DFT (r2SCAN) gives an In atom (bonded to 6 O; 3.22 Å from the defect) at an O vacancy holding two H (charge +2; as one H on metal and a hydroxyl; the missing O was bonded to 2 In and 2 Ga; nearest metals Ga at 1.9 Å, In at 2.2 Å, In at 2.3 Å, Ga at 3.3 Å and Ga at 3.5 Å) in amorphous indium-gallium oxide (2:1 In:Ga) (remark: not checked against measurements; a learned potential made the glass; without the cell's charged background, about 0.2 eV higher per unit of positive charge; with the core hole its sign may differ) a ΔE_B(In 1s, initial state) with respect to the pristine-film In average of -0.45 eV and an initial-state contribution to the In 1s binding energy shift, referenced to the same atom with no defect present of 0.01 eV. DFT (r2SCAN) predicts that an In atom (bonded to 6 O; 3.18 Å from the defect) at an O vacancy (charge 0; the missing O was bonded to 3 In; nearest metals In at 2.3 Å, In at 2.3 Å, In at 2.4 Å, In at 2.8 Å and In at 3.2 Å) in amorphous indium-zinc oxide (5:1 In:Zn) (remark: not checked against measurements; a learned potential made the glass; with the core hole its sign may differ) has a ΔE_B(In 1s, initial state) with respect to the pristine-film In average of -0.21 eV and an initial-state contribution to the In 1s binding energy shift, referenced to the same atom with no defect present of 0.08 eV.